Simulation summary

Compound & Symmetry & Case & Functional & Lattice strain perpendicular to the (001) planes [%] \\
\hline
HfZr2GeO8 & I-4 & -1% biaxial strain in the (001) plane & DFT-PBEsol & 0.705 \\
YSi2NbO8 & I-4 & -2.4% biaxial strain in the (001) plane & DFT-PBE & 2.557 \\